{"formula": "PbSb2O6-type SrSb2O6", "sg": "P-31m, trigonal", "xc": "PBEsol", "bulk modulus B [GPa]": 97}
{"formula": "Na2MgC2O6", "sg": "R-3", "case": "P substituting for O, 1 in 24", "xc": "r2SCAN", "unit cell dimension a [Å]": 5.015, "lattice constant c [Å]": 16.93, "mean distance between the dopant and the closest atom [Å]": 1.758, "ΔV/V (per-atom volumes) [%]": 7.180}
{"formula": "orthorhombic Cd2TeSe", "sg": "Pmc2_1, orthorhombic", "xc": "PET-OMat-S (machine-learned potential)", "ΔH_mix relative to CdTe (P63mc) and CdSe (P63mc) [meV per atom]": 8.197}
{"formula": "orthorhombic NaNO2(010) slab", "sg": "Imm2, orthorhombic", "case": "film thickness 10.8 Å", "xc": "PBEsol+D3(BJ)", "electron affinity [eV]": 4.33}
{"formula": "monoclinic CuCo", "sg": "P2/m, monoclinic", "xc": "SevenNet-0 (machine-learned potential)", "mean atomic volume [Å3/atom]": 11.4}
{"formula": "ScInF6", "sg": "R-3", "xc": "HSEsol", "remark": "doubtful: it includes the strain energy of another functional's geometry", "ΔH_mix relative to InF3 (R-3c) and ScF3 (R-3c) [meV per atom]": -0.821}
{"formula": "trigonal SiGe(11-20) slab", "sg": "P-3m1, trigonal", "case": "film thickness: 7.9 Å, termination: H", "xc": "PBE", "distance between the slab's top and bottom atomic planes, not counting H [Å]": 6.001, "minimum interatomic distance excluding H atoms [Å]": 2.364}
{"formula": "hexagonal BaNaP(10-10) slab", "sg": "P-62m, hexagonal", "case": "film thickness 6.8 Å", "xc": "MACE-MPA-0+D3(BJ) (machine-learned potential)", "surface energy γ [J/m²]": 0.81}
{"formula": "Sc2AlGaO6", "sg": "R3", "xc": "PBEsol", "remark": "doubtful", "hole eff. mass (directional harmonic avg.) [m₀]": 2.007}
{"formula": "monoclinic Ta2PdS4Se2", "sg": "Cm, monoclinic", "xc": "PBE+D3(BJ)", "formation energy per atom [eV per atom]": -0.85}
{"formula": "rhombohedral Al2CS(11-20) slab", "sg": "R3m, rhombohedral", "case": "film thickness 8.5 Å", "xc": "r2SCAN", "remark": "doubtful: it includes the strain energy of another functional's geometry", "surface energy γ [J/m²]": 1.19}
{"formula": "tetragonal Al2CoCu", "sg": "P4/mmm, tetragonal", "case": "neutral Cu-on-Al antisite defect, 32-atom cell, chemical potentials of the pure elements", "xc": "optB88-vdW", "remark": "doubtful: it includes the strain energy of another functional's geometry", "formation energy [eV]": 0.75}
{"formula": "monoclinic In2Ge2O7", "xc": "PBEsol", "remark": "doubtful: it includes the strain energy of another functional's geometry", "formation energy per atom [eV per atom]": -1.61}
{"formula": "rhombohedral Hg2MgLi4Ge(11-20) slab", "sg": "R3m, rhombohedral", "case": "film thickness 9.1 Å", "xc": "PBEsol", "surface energy γ [J/m²]": 0.71}
{"formula": "rhombohedral SiC", "sg": "R3m, rhombohedral", "case": "neutral C vacancy, 54-atom supercell at -1% (111) epitaxial strain", "xc": "PBEsol", "remark": "doubtful: the moment doesn't fit the electron count, so bands are partly filled on this k-mesh", "total spin moment per cell [μB]": 1.788, "maximum site-projected spin moment [μB]": 0.144}
{"formula": "rhombohedral InScN2", "sg": "R-3m, rhombohedral", "case": "neutral N vacancy, +1.6% biaxial strain in the (0001) plane (cubic {111}), 28-atom supercell, referenced to the pure elements", "xc": "PBE", "remark": "doubtful: it includes the strain energy of another functional's geometry", "formation energy [eV]": 2.62}
{"formula": "Zr5CuSn3", "sg": "P63/mcm", "xc": "PET-OMat-S (machine-learned potential)", "formation energy per atom [eV per atom]": -0.56}
{"formula": "triclinic PbC2O4", "sg": "P-1, triclinic", "xc": "HSE06@PBE", "calculated widest gap in the density of states around EF [eV]": 4.102, "calculated HOMO-LUMO energy gap ΔEHL [eV]": 4.102}
{"formula": "α-quartz SiO2", "sg": "P3_121, trigonal", "case": "neutral Li at an interstitial site, 27-atom simulation cell, Si-rich chemical potentials", "xc": "PBEsol", "remark": "doubtful: it includes the strain energy of another functional's geometry", "formation energy [eV]": 1.16}
{"formula": "orthorhombic Au2AgLi", "sg": "F222, orthorhombic", "xc": "WC", "remark": "doubtful: it includes the strain energy of another functional's geometry", "ΔH_mix relative to LiAg3 (I4/mmm) and LiAu3 (I4/mmm) [meV per atom]": -28.36}
{"formula": "tetragonal ZrHfN2", "sg": "P4/mmm, tetragonal", "case": "neutral Zr vacancy, 32-atom supercell at +1% (001) epitaxial strain", "xc": "PBEsol", "average outward relaxation of the first-neighbor shell around the defect [Å]": 0.048, "maximum atomic displacement in the host lattice [Å]": 0.058}
{"formula": "anticotunnite Na2S(001) slab", "case": "film thickness 12.5 Å", "xc": "HSE06@PBE", "electron affinity [eV]": 1.77}
{"formula": "hexagonal La2O3(0001) slab", "case": "film thickness 6.0 Å", "xc": "HSE06@PBE", "calculated energy band gap [eV]": 5.41, "observed": "bulk La2O3 (hexagonal, P-3m1): band gap 5.8 eV"}
{"formula": "monoclinic GaInSc2N4", "sg": "P2_1/m, monoclinic", "case": "Cd substituting for Ga, 1/4 substitution", "xc": "r2SCAN", "total spin moment per cell [μB]": 1, "maximum site-projected spin moment [μB]": 0.169}